Computed values

- AlN(10-10) + 6.5 H/nm² (adsorbed on the bare surface), 0.93 nm² cell: rev-vdW-DF2//r²SCAN+rVV10 vacuum level shift relative to the unmodified surface, referenced to the electrostatic potential deep in the slab 0.55 eV
- HCl-adsorbed a-HfO2 (15.1 HCl/nm², initially bare surface), 1.20 nm² cell: HSE06//r²SCAN+rVV10 (remark: a rebuilt layer, which a real surface needn't reach; one patch of a glass that a learned potential made) vacuum level shift relative to the unmodified surface, referenced to the electrostatic potential deep in the slab 1.15 eV
- Si(111) with one Cl on every top Si atom after Cl→F exchange of 0.9 per nm², 1.15 nm² cell: HSE06//r²SCAN+rVV10 (remark: r2SCAN+rVV10 missed its lab check on level shifts) vacuum level shift relative to the unmodified surface, referenced to the electrostatic potential deep in the slab 0.07 eV
- restructured amorphous SiO2 surface bearing free OH groups following uptake of 2.8 HF per nm², 1.45 nm² cell: rev-vdW-DF2//r²SCAN+rVV10 (remark: a rebuilt layer, which a real surface needn't reach; one patch of a glass that a learned potential made) vacuum level shift relative to the unmodified surface, referenced to the electrostatic potential deep in the slab 0.31 eV
- rearranged F-containing amorphous Al2O3 after replacement of 0.9 O/nm² with 2 F each, 1.11 nm² cell: HSE06//r²SCAN+rVV10 (remark: one patch of a glass that a learned potential made) vacuum level shift relative to the unmodified surface, referenced to the electrostatic potential deep in the slab -0.02 eV
- otherwise bare In2O3(111) slab in the bixbyite structure carrying 3.4 adsorbed HCl per nm², 1.78 nm² cell: HSE06//r²SCAN+rVV10 vacuum level shift relative to the unmodified surface, referenced to the electrostatic potential deep in the slab 0.61 eV